r2SCAN run on BaAu₂In₂ [C2/m], 197Au Mössbauer parameters finished: quadrupole splitting ΔEQ of Au = 2.38 mm/s, main component Vzz of the EFG tensor at Au = 20.7 ×10²¹ V/m², asymmetry parameter η of the Au EFG tensor = 0.74
r2SCAN run on Ca₂IrGa₁₂ [P4/mmm], 193Ir Mössbauer parameters finished: quadrupole splitting ΔEQ of Ir = -0.42 mm/s, main component Vzz of the EFG tensor at Ir = -2.73 ×10²¹ V/m², asymmetry parameter η of the Ir EFG tensor = 0.00
r2SCAN run on CaIrZn3 [Cmcm], 193Ir Mössbauer spectrum finished: quadrupole splitting ΔEQ of Ir = -5.88 mm/s, main component Vzz of the EFG tensor at Ir = -37.0 ×10²¹ V/m², asymmetry parameter η of the Ir EFG tensor = 0.43
r2SCAN+rVV10 run on C₇H₈AuBrN₂ [P-1], 197Au Mössbauer parameters finished: quadrupole splitting ΔEQ of Au = -6.52 mm/s, main component Vzz of the EFG tensor at Au = -61.3 ×10²¹ V/m², asymmetry parameter η of the Au EFG tensor = 0.13
r2SCAN run on Ti₆Co₅Ir [Immm], 193Ir Mössbauer parameters finished: quadrupole splitting ΔEQ of Ir = -0.51 mm/s, main component Vzz of the EFG tensor at Ir = -3.07 ×10²¹ V/m², asymmetry parameter η of the Ir EFG tensor = 0.71
r2SCAN run on ZrAuB [Cmcm], 197Au Mössbauer parameters finished: quadrupole splitting ΔEQ of Au = -0.97 mm/s, main component Vzz of the EFG tensor at Au = -9.00 ×10²¹ V/m², asymmetry parameter η of the Au EFG tensor = 0.29
r2SCAN run on Fe₂RhAu [I4/mmm], 197Au Mössbauer parameters finished: quadrupole splitting ΔEQ of Au = 1.42 mm/s, main component Vzz of the EFG tensor at Au = 13.4 ×10²¹ V/m², asymmetry parameter η of the Au EFG tensor = 0.00
r2SCAN run on LaIrC [P4₂/mmc], 193Ir Mössbauer parameters finished: quadrupole splitting ΔEQ of Ir = -12.60 mm/s, main component Vzz of the EFG tensor at Ir = -81.7 ×10²¹ V/m², asymmetry parameter η of the Ir EFG tensor = 0.05
r2SCAN+rVV10 run on SrGdAuSe₃ [Cmcm], 197Au Mössbauer parameters finished: quadrupole splitting ΔEQ of Au = 1.16 mm/s, main component Vzz of the EFG tensor at Au = 9.81 ×10²¹ V/m², asymmetry parameter η of the Au EFG tensor = 0.85
r2SCAN run on BaNi₂Ir [R-3m], 193Ir Mössbauer parameters finished: quadrupole splitting ΔEQ of Ir = 2.63 mm/s, main component Vzz of the EFG tensor at Ir = 17.0 ×10²¹ V/m², asymmetry parameter η of the Ir EFG tensor = 0.00
r2SCAN run on Er2Au2In [P4/mbm], 197Au Mössbauer spectrum finished: quadrupole splitting ΔEQ of Au = 2.13 mm/s, main component Vzz of the EFG tensor at Au = 18.3 ×10²¹ V/m², asymmetry parameter η of the Au EFG tensor = 0.78
r2SCAN run on RhIr2Sn4 [R-3m], 193Ir Mössbauer spectrum finished: quadrupole splitting ΔEQ of Ir = -3.53 mm/s, main component Vzz of the EFG tensor at Ir = -22.9 ×10²¹ V/m², asymmetry parameter η of the Ir EFG tensor = 0.00
r2SCAN run on Ba2IrAu [P21/m], 197Au Mössbauer spectrum finished: quadrupole splitting ΔEQ of Au = 1.69 mm/s, main component Vzz of the EFG tensor at Au = 15.7 ×10²¹ V/m², asymmetry parameter η of the Au EFG tensor = 0.34
r2SCAN run on Sc2AuZn2 [I4mm], 197Au Mössbauer spectrum finished: quadrupole splitting ΔEQ of Au = -1.78 mm/s, main component Vzz of the EFG tensor at Au = -16.8 ×10²¹ V/m², asymmetry parameter η of the Au EFG tensor = 0.00
r2SCAN run on Zr₂IrZn [P2₁/m], 193Ir Mössbauer parameters finished: quadrupole splitting ΔEQ of Ir = 4.76 mm/s, main component Vzz of the EFG tensor at Ir = 30.7 ×10²¹ V/m², asymmetry parameter η of the Ir EFG tensor = 0.19
r2SCAN run on IrPt3Sb8 [R-3], 193Ir Mössbauer spectrum finished: quadrupole splitting ΔEQ of Ir = -0.96 mm/s, main component Vzz of the EFG tensor at Ir = -6.20 ×10²¹ V/m², asymmetry parameter η of the Ir EFG tensor = 0.00
r2SCAN run on BaIrCuGa [R3m], 193Ir Mössbauer parameters finished: quadrupole splitting ΔEQ of Ir = 4.41 mm/s, main component Vzz of the EFG tensor at Ir = 28.6 ×10²¹ V/m², asymmetry parameter η of the Ir EFG tensor = 0.00
r2SCAN+rVV10 run on Y₄AuTeSe₂ [P2/m], 197Au Mössbauer parameters finished: quadrupole splitting ΔEQ of Au = 3.02 mm/s, main component Vzz of the EFG tensor at Au = 24.7 ×10²¹ V/m², asymmetry parameter η of the Au EFG tensor = 1
r2SCAN run on SrAuF6 [C2/m], 197Au Mössbauer spectrum finished: quadrupole splitting ΔEQ of Au = 2.32 mm/s, main component Vzz of the EFG tensor at Au = 21.2 ×10²¹ V/m², asymmetry parameter η of the Au EFG tensor = 0.43
r2SCAN run on IrAsP [P2₁/c], 193Ir Mössbauer parameters finished: quadrupole splitting ΔEQ of Ir = 3.03 mm/s, main component Vzz of the EFG tensor at Ir = 18.2 ×10²¹ V/m², asymmetry parameter η of the Ir EFG tensor = 0.71
r2SCAN run on PdAg6Au [P-6m2], 197Au Mössbauer spectrum finished: quadrupole splitting ΔEQ of Au = 0.21 mm/s, main component Vzz of the EFG tensor at Au = 1.99 ×10²¹ V/m², asymmetry parameter η of the Au EFG tensor = 0.00
r2SCAN run on CaIr₂Al₃ [Cmcm], 193Ir Mössbauer parameters finished: quadrupole splitting ΔEQ of Ir = -4.73 mm/s, main component Vzz of the EFG tensor at Ir = -30.7 ×10²¹ V/m², asymmetry parameter η of the Ir EFG tensor = 0.00
r2SCAN run on PtAgAu2 [Cmmm], 197Au Mössbauer spectrum finished: quadrupole splitting ΔEQ of Au = 1.33 mm/s, main component Vzz of the EFG tensor at Au = 11.3 ×10²¹ V/m², asymmetry parameter η of the Au EFG tensor = 0.83
r2SCAN run on Sc₂IrAgC [P4/mmm], 193Ir Mössbauer parameters finished: quadrupole splitting ΔEQ of Ir = -9.12 mm/s, main component Vzz of the EFG tensor at Ir = -59.2 ×10²¹ V/m², asymmetry parameter η of the Ir EFG tensor = 0.00
r2SCAN run on Ba₆AuP [P-31c], 197Au Mössbauer parameters finished: quadrupole splitting ΔEQ of Au = -0.14 mm/s, main component Vzz of the EFG tensor at Au = -1.33 ×10²¹ V/m², asymmetry parameter η of the Au EFG tensor = 0.00
r2SCAN run on Ca2Au [Pnma], 197Au Mössbauer spectrum finished: quadrupole splitting ΔEQ of Au = -0.74 mm/s, main component Vzz of the EFG tensor at Au = -6.95 ×10²¹ V/m², asymmetry parameter η of the Au EFG tensor = 0.01
r2SCAN run on IrPtCu2 [R-3m], 193Ir Mössbauer spectrum finished: quadrupole splitting ΔEQ of Ir = 0.82 mm/s, main component Vzz of the EFG tensor at Ir = 5.32 ×10²¹ V/m², asymmetry parameter η of the Ir EFG tensor = 0.00
r2SCAN run on IrAuZn [P4/nmm], 197Au Mössbauer parameters finished: quadrupole splitting ΔEQ of Au = 1.23 mm/s, main component Vzz of the EFG tensor at Au = 11.6 ×10²¹ V/m², asymmetry parameter η of the Au EFG tensor = 0.00
r2SCAN run on La₂Ni₃AuSb₄ [P-4m2], 197Au Mössbauer parameters finished: quadrupole splitting ΔEQ of Au = -0.59 mm/s, main component Vzz of the EFG tensor at Au = -5.57 ×10²¹ V/m², asymmetry parameter η of the Au EFG tensor = 0.00
r2SCAN run on Mg₂Pd₄AuSb [R-3m], 197Au Mössbauer parameters finished: quadrupole splitting ΔEQ of Au = 0.04 mm/s
r2SCAN run on Nb₂Co₂Au [P4/mbm], 197Au Mössbauer parameters finished: quadrupole splitting ΔEQ of Au = 2.28 mm/s, main component Vzz of the EFG tensor at Au = 21.5 ×10²¹ V/m², asymmetry parameter η of the Au EFG tensor = 0.00
r2SCAN run on Ca₈IrIn₂ [C2/m], 193Ir Mössbauer parameters finished: quadrupole splitting ΔEQ of Ir = -2.09 mm/s, main component Vzz of the EFG tensor at Ir = -12.5 ×10²¹ V/m², asymmetry parameter η of the Ir EFG tensor = 0.72